Sc$_2$InN$_3$(100) surface in Pmmn, orthorhombic (slab thickness = 9.6 Å) was studied in HSE12, where its E$_{vac}$ − E$_{VBM}$ equals 4.57 eV.
The (110) surface of AgBSe2 in I-42d (4.0 Å film) was studied in r2SCAN+D3(BJ)-ATM, where its E$_{vac}$ − E$_{VBM}$ equals 6.15 eV.
InAl$_2$As$_3$(110) surface in Cmc2$_1$, orthorhombic (slab thickness = 12.3 Å) was studied in hybrid DFT (HSE06), where its E$_{vac}$ − E$_{VBM}$ equals 5.66 eV.
Within SCAN+rVV10, a sheet of InGaS$_2$Se in Cmc2$_1$, orthorhombic (1-layer-thick film) is found to have an E$_{vac}$ − E$_{VBM}$ of 6.89 eV.
Li$_2$O(001) surface in P4$_2$/mnm, tetragonal (slab thickness = 10.7 Å) was studied in DFT (r2SCAN), where its E$_{vac}$ − E$_{VBM}$ equals 5.03 eV.
Within HISS+SOC, BaSrSi(100) surface in Pnma, orthorhombic (slab thickness = 16.8 Å) is found to have an E$_{vac}$ − E$_{VBM}$ of 1.97 eV.
Mg$_2$SSe(100) surface in Pmmn, orthorhombic (slab thickness = 9.4 Å) was studied in TPSS, where its E$_{vac}$ − E$_{VBM}$ equals 4.92 eV.
Within TASK, TlBr(10-10) surface in P6$_3$/mmc, hexagonal (slab thickness = 11.6 Å) is found to have an E$_{vac}$ − E$_{VBM}$ of 5.29 eV.
Within HISS+SOC, a (001) film of BiAlO$_3$ (~10 Å thick, indexed on the ordered crystal's axes, outermost Bi replaced by La) is found to have an E$_{vac}$ − E$_{VBM}$ of 6.78 eV.
α-TeO$_2$(100) surface (slab thickness = 7.3 Å) was studied in HSE03, where its E$_{vac}$ − E$_{VBM}$ equals 6.41 eV.
Within r2SCAN+rVV10, a sheet of SnGeS$_3$ in P2$_1$/c, monoclinic (2 layers thick) is found to have an E$_{vac}$ − E$_{VBM}$ of 5.69 eV.
Within TASK, a (010) film of GaAlN$_2$ (about 8 Å thick, with indium in place of the outermost gallium) is found to have an E$_{vac}$ − E$_{VBM}$ of 3.40 eV.
Within hybrid DFT (HSE06), ScCoH$_3$(100) surface in Cmcm, orthorhombic (slab thickness = 3.4 Å) is found to have an E$_{vac}$ − E$_{VBM}$ of 2.85 eV.
MgVO$_3$(110) surface in Cmcm, orthorhombic (slab thickness = 9.3 Å) was studied in DFT (r2SCAN), where its E$_{vac}$ − E$_{VBM}$ equals 4.48 eV.
A sheet of WMoS4 in Cmm2 (3 layers) was studied in HSEsol, where its E$_{vac}$ − E$_{VBM}$ equals 5.76 eV.
Within DFT (PBEsol), the (100) surface of Cd3Hg2SeTe4 in Imm2 (9.1 Å film) is found to have an E$_{vac}$ − E$_{VBM}$ of 5.14 eV.